First-principles data

DFT (r2SCAN) run on Ta2Ti2Sr3KO12 (space group P-4m2, #115), (110) facet finished: surface formation energy = 1.2 J m-2